First-principles data

monoclinic HfO2 (P21/c), N on O's site, on the O site with 3 Hf neighbours at a mean 2.08 Å, net spin 1 μB at charge +2 and 0 μB at charge +1, in a metastable form at charge +2 | DD-r²SCAN (remark: one charge is never the lowest (negative U); such values missed their lab check) | emission bandwidth at 0 K for electron capture by a center of charge +2: 0.59 eV
silicon, Tc in an interstitial position, total magnetization (μB): 1 for q = 0, 2 for q = -1 | HISS (remark: such values missed their lab check) | emission bandwidth at 0 K for electron capture by a center of charge 0: 0.05 eV | FWHM at 0 K of the luminescence from hole capture by a centre of charge -1: 0.06 eV